Simulation summary

Compound & Case & Functional & Remark & ΔE$_{rem}$ (minimum over sites found, any ligands supplied by the surface) [eV] \\
\hline
initially bare Nb(110), after adsorbing 1.1 N per nm² & removal of one surface atom as Nb(g), 0.92 nm² cell & RPBE//r2SCAN+rVV10 & not checked against measurements; an upper bound & 7.93 \\
initially bare monoclinic WO3(001), after adsorbing 2.8 HBr per nm² & removal of one surface atom as WO2Br2(g), 1.08 nm² cell & r2SCAN+rVV10 & not checked against measurements; an upper bound & 4.25 \\
GaN(0001), with NH2 on three in four of the top Ga atoms and NH3 on the rest, after replacing 2.9 NH2 per nm² by Cl & removal of one surface atom as GaCl3(g), 1.05 nm² cell & r2SCAN+rVV10 & not checked against measurements; an upper bound; the polar slab has an unscreened field & 7.74 \\
initially bare rutile GeO2(110), after replacing 5.6 O per nm² by 2 F each & removal of one surface atom as GeF4(g), 1.07 nm² cell & RPBE//r2SCAN+rVV10 & not checked against measurements; an upper bound; sensitive to the slab's thickness & 1.15 \\